Simulation summary

With rMS-RPBEl, we obtain for a (11-20)-oriented surface of Ba-Sr-Pt-Zn compound BaSrPtZn [R3m, No. 160] (t_film = 6.7 Å) a work function of 2.5 eV.
Calculations on a (1 1 0)-oriented surface of Ag-Cu compound AgCu7 [P4/mmm, No. 123] (t_film = 9.2 Å) with r2SCAN meta-GGA yield a work function of 4.4 eV.
With r2SCAN meta-GGA, we obtain for a (1 0 0)-oriented surface of ThAsS [P4/nmm, No. 129] (t_film = 4.0 Å) a work function of 4.8 eV.
With PBEsol+D3(BJ), we obtain for a (1 0 0)-oriented surface of AlB2P2As [I-4m2, No. 119] (t_film = 6.9 Å) a work function of 4.9 eV.
When ZrN (Fm-3m) is measured, the work function is 3.9 eV. Calculations on a (0 0 1)-oriented surface of rock-salt ZrN [Fm-3m, No. 225] (t_film = 20.5 Å) with DFT-LDA yield a work function of 2.6 eV.
With HSE06 hybrid DFT, we obtain for a 2D slab of Sc4C2F3 a work function of 3.5 eV.
Calculations on a (11-20)-oriented surface of ScVB4 (scandium vanadium boride) [P6/mmm, No. 191] (t_film = 4.5 Å) with HSE06 hybrid DFT yield a work function of 4.6 eV.
Calculations on a (1 0 0)-oriented surface of LaAgCuGe2 (lanthanum silver copper germanide) [I-4m2, No. 119] (t_film = 6.4 Å) with HSE06 hybrid DFT yield a work function of 3.9 eV.
Calculations on the (001) surface of TiNi2Cu [Pmmn] (4.4 Å film) with DFT-LDA yield a work function of 4.5 eV.
With r2SCAN meta-GGA, we obtain for the (100) surface of Ca2Rh2Sb [C2/c] (19.2 Å film) a work function of 3.3 eV.
Calculations on a Cl(Se) center in a sheet of HfSe2 (hafnium selenide) (1 of 32 replaced) with DFT (PBEsol) yield a work function of 5.0 eV.
Calculations on a (1 0 1)-oriented surface of Ti-V-Zn compound TiVZn4 [P4/mmm, No. 123] (t_film = 10.6 Å) with DFT-LDA yield a work function of 4.6 eV.
With r2SCAN meta-GGA, we obtain for a (11-20)-oriented surface of Ti4SnBiN2 (titanium tin bismuth nitride) [P-6m2, No. 187] (t_film = 6.4 Å) a work function of 3.8 eV.
Calculations on a (1 1 0)-oriented surface of Y-Zn-Ga compound Y3ZnGa2 [P4/mmm, No. 123] (t_film = 7.4 Å) with HSE12s (remark: doubtful: the cell's symmetry or starting geometry may have kept it from a lower structure) yield a work function of 3.7 eV.
Calculations on the (100) surface of HoRu2Si2 [I4/mmm] (4.1 Å film) with PBEsol+SOC yield a work function of 4.4 eV.
With optB88-vdW, we obtain for a (1 1 1)-oriented surface of Sr-Tl compound SrTl3 [Pm-3m, No. 221] (t_film = 8.4 Å) a work function of 3.5 eV.
With HSE06 hybrid DFT, we obtain for a (0 1 0)-oriented surface of Pd-Au-Sn compound Pd4Au3Sn2 [C2/m, No. 12] (t_film = 6.2 Å) a work function of 4.6 eV.
Calculations on a (1 1 0)-oriented surface of ordered FeGe0.5Si0.5 [P4/mmm, No. 123] (t_film = 7.9 Å) with r2SCAN meta-GGA yield a work function of 4.8 eV.
Calculations on a (010)-oriented film of Ca2AlSi (calcium aluminum silicide) (thickness ≈ 11 Å, indices referred to the ordered cell, Li substituted for the outermost Ca) with DFT (PBEsol) yield a work function of 3.9 eV.
Calculations on a (1 0 1)-oriented surface of Ta-Fe-Zn compound Ta4FeZn [P4/mcc, No. 124] (t_film = 7.8 Å) with vdW-DF3-opt1 yield a work function of 4.5 eV.
With HSE06 hybrid DFT, we obtain for a 2D slab of CoTe (cobalt telluride) [P4/nmm, No. 129] (thickness of 4 layers) a work function of 4.4 eV.
Calculations on a (1 1 0)-oriented surface of Fe-Pt compound FePt8 [I4/mmm, No. 139] (t_film = 11.7 Å) with r2SCAN meta-GGA yield a work function of 5.5 eV.
With BLYP, we obtain for a (10-10)-oriented surface of Mg-Rh-Cu-In compound Mg3RhCu2In3 [P-62m, No. 189] (t_film = 19.7 Å) a work function of 3.5 eV.
With r2SCAN+rVV10, we obtain for a (1 0 0)-oriented surface of Ru-In compound RuIn3 [P42/mnm, No. 136] (t_film = 7.0 Å) (remark: doubtful) a work function of 4.1 eV.
Calculations on a (1 1 1)-oriented surface of In-Sn compound In3Sn [Pm-3m, No. 221] (t_film = 10.8 Å) with r2SCAN+SOC yield a work function of 3.8 eV.
Calculations on a (10-10)-oriented surface of ZrRh3Ge2 (zirconium rhodium germanide) [P63/mmc, No. 194] (t_film = 3.7 Å) with DFT-LDA yield a work function of 4.9 eV.
With TASK, we obtain for a (1 0 0)-oriented surface of Pd-Ag compound PdAg3 [Pmmn, No. 59] (t_film = 9.3 Å) a work function of 4.1 eV.
Calculations on the (010) surface of ScTiIr [Pnma] (8.6 Å film) with HSE12s yield a work function of 3.8 eV.
With HSE06 hybrid DFT, we obtain for a (0 1 0)-oriented surface of TiAlNb2C4 (titanium aluminum niobium carbide) [C2/m, No. 12] (t_film = 4.6 Å) a work function of 4.3 eV.
With DFT (PBEsol), we obtain for a (1 1 0)-oriented surface of Ba-Y-In compound BaYIn2 [P4/mmm, No. 123] (t_film = 13.8 Å) a work function of 3.1 eV.
Calculations on the (110) surface of MgVRu2 [P4/mmm] (8.4 Å film) with r2SCAN meta-GGA yield a work function of 4.5 eV.
With HSE12, we obtain for a (1 1 0)-oriented surface of Cr-Co compound Cr2Co [I4/mmm, No. 139] (t_film = 8.5 Å) a work function of 4.3 eV.